Computed values

Calculations on Co diffusion along the Σ5 (310)[001] symmetric tilt grain boundary in fcc Rh with RPBE (remark: the same calculation in r2SCAN missed its lab check) yield an energy of the substitutional Co above the most stable state of Co there of 0.00 eV, an energy of the pair of substitutional Co and a vacancy on Rh sites above the most stable state of Co there of 1.22 eV and an energy of the Co interstitial or interstitialcy above the most stable state of Co there of 0.46 eV.
With DFT-PBEsol, we obtain for Co diffusion along the Σ5 (310)[001] symmetric tilt grain boundary in fcc Cu (remark: the same calculation in r2SCAN missed its lab check) an energy of the substitutional Co above the most stable state of Co there of 0.00 eV, an energy of the pair of substitutional Co and a vacancy on Cu sites above the most stable state of Co there of 0.74 eV and an energy of the Co interstitial or interstitialcy above the most stable state of Co there of 0.31 eV.
With RPBE, we obtain for interphase-boundary diffusion of Co along coincidence-matched Cu(111)/O-terminated α-quartz SiO2(0001) (matched at 4:1 surface cells, rotated by 0°, SiO2 strained by 2.8% and 2.8%) (remark: the same calculation in r2SCAN missed its lab check; an idealized interface) an energy of the substitutional Co above the most stable state of Co there of 0.00 eV, an energy of the pair of substitutional Co and a vacancy on Cu sites above the most stable state of Co there of 0.36 eV and an energy of the Co interstitial or interstitialcy above the most stable state of Co there of 0.86 eV.